Computed values

Compound; Symmetry; Case; Functional; Remark; Formation energy E_f [eV]
NbW2Mo8 intermetallic; C2/m; point defect Vac_W^×, 33-atom supercell, referenced to the pure elements; DFT-HSE06; doubtful: it includes the strain energy of another functional's geometry; 4.29
Ta2WN3; P-6m2; neutral N vacancy (next to 3 Ta and 3 W), 24-atom cell, from the pure elements; DFT-r2SCAN; -; 2.09
niobium gold carbide (Nb2AuC); R-3m; point defect Vac_Nb^×, 28-atom supercell, referenced to the pure elements; DFT-HSE06; doubtful: it includes the strain energy of another functional's geometry; 3.83
Hf3Au2CuAl3 intermetallic; P31m; point defect Vac_Al^×, 27-atom supercell, referenced to the pure elements; DFT-PBEsol; -; 2.43
zirconium palladium telluride (Zr2Pd3Te10); P-1; point defect Pd_Te^× (site 1 of 5), 30-atom supercell, referenced to the pure elements; PET-OMAD-S (machine-learned potential); doubtful: it includes the strain energy of another functional's geometry; 1.01
vacancy-ordered double perovskite Cl6Cs2Zr; -; point defect Vac_Zr^×, 36-atom supercell, referenced to the pure elements; DFT-r2SCAN; -; 13.15
AsIn6P5; Pmm2; point defect Vac_P^× (site 3 of 3), 24-atom supercell, referenced to the pure elements; LAK; doubtful: it includes the strain energy of another functional's geometry; 2.73
chromium niobium titanium nitride (Cr3NbTi2N6); P3m1; point defect Vac_N^× (site 6 of 6), 48-atom supercell, referenced to the pure elements; DFT-PBEsol; -; 2.15
Hf2S4Se2Zr; P3m1; point defect Hf_i^×, 36-atom supercell, referenced to the pure elements; rVV10; -; -1.33
C3Si5; I-42m; point defect C_Si^× (4-fold site), supercell size: 32 atoms, chemical potential limit: C-rich; r2SCAN+rVV10; -; -1.64
MgLa2Y intermetallic; P4mm; point defect Y_La^× (next to 8 La and 4 Y), 32-atom supercell, referenced to the pure elements; DFT-HSE06; doubtful: it includes the strain energy of another functional's geometry; 0.04
scandium titanium nitride (ScTiN); Pnma; point defect Sc_Ti^×, 24-atom supercell, referenced to the pure elements; DFT-HSE06; doubtful: it includes the strain energy of another functional's geometry; 0.04
Sc2Ir3Sn2; R3m; neutral Sc-on-Sn antisite (7-fold site), 28-atom cell, from the pure elements; MS2; doubtful: it includes the strain energy of another functional's geometry; -0.26
AsGaIn7P7; Pm; point defect Vac_In^× (site 6 of 7), 32-atom supercell, referenced to the pure elements; DFT-r2SCAN; -; 4.68
Y2Ga3Al3 intermetallic; Pmmm; point defect Ga_Y^×, 32-atom supercell, referenced to the pure elements; WC; doubtful: it includes the strain energy of another functional's geometry; 2.96
strontium zinc fluoride (SrZn2F6); P-31m; point defect Vac_Zn^×, 27-atom supercell, referenced to the pure elements; DFT-PBEsol; -; 7.86
zinc telluride (ZnTe); P-3m1; point defect Te_Zn^×, supercell size: 36 atoms, chemical potential limit: Zn-rich; rVV10; -; 2.84
zirconium tin selenide (Zr2Sn3Se10); C2/m; point defect H_i^×, 30-atom supercell, referenced to the pure elements; vdW-DF-C09; doubtful: it includes the strain energy of another functional's geometry; 0.37
TiPt2Ga intermetallic; Pmmn; point defect Ti_Pt^×, 32-atom supercell, referenced to the pure elements; optPBE-vdW; doubtful: it includes the strain energy of another functional's geometry; 0.79
Ta4B3Sn; P63/mmc; neutral Ta vacancy (3-fold site), 48-atom cell, from the pure elements; r2SCAN+SOC; doubtful: it includes the strain energy of another functional's geometry; 3.57
La2N6P2Sr; P-1; point defect Vac_N^× (site 3 of 3), 33-atom supercell, referenced to the pure elements; vdW-DF-C09; doubtful: it includes the strain energy of another functional's geometry; 2.71
SrFeO2Cl; C2/m; neutral O vacancy (3-fold site), 30-atom cell, from the pure elements; DFT-PBEsol; not the ground state; 3.08
Ga6Al2As7Sb; Pmm2; neutral As vacancy (site 2 of 4), 32-atom cell, from the pure elements; DFT-r2SCAN; -; 4.04
C2Ge7Si7; Cm; point defect H_i^×, 32-atom supercell, referenced to the pure elements; DFT-PBEsol; doubtful: it relaxed to a cell whose proportions differ from the given one's by over 8%; 0.13
Sr2MgAg3Bi4 intermetallic; P-4m2; point defect Mg_i^×, 30-atom supercell, referenced to the pure elements; DFT-r2SCAN; -; 2.36
Zr3TiN4; Cmmm; neutral N interstitial, 32-atom cell, from the pure elements; r2SCAN+SOC; -; 2.58
hafnium titanium indium nitride (Hf2TiInN); P4/mmm; point defect O_i^×, 30-atom supercell, referenced to the pure elements; AM05; doubtful: it includes the strain energy of another functional's geometry; -3.72
Sc2GaAlN4; Pm; neutral Sc vacancy (site 1 of 2), 32-atom cell, from the pure elements; r2SCAN+D3(BJ); -; 9.74
As3In4Sb; P1; point defect O_i^×, 32-atom supercell, referenced to the pure elements; MACE-MPA-0 (machine-learned potential); -; -1.01
Y2RhPt5 intermetallic; Pbam; point defect Vac_Pt^× (site 2 of 3), 32-atom supercell, referenced to the pure elements; r2SCAN+SOC; doubtful: it includes the strain energy of another functional's geometry; 1.74
YZr11 intermetallic; P6/mmm; point defect Vac_Zr^× (next to 11 Zr), supercell size: 36 atoms, chemical potential limit: Zr-rich; DFT-r2SCAN; -; 1.17
ZrPtPdIn intermetallic; F-43m; point defect Zr_Pt^×, 32-atom supercell, referenced to the pure elements; DFT-PBEsol; -; 2.14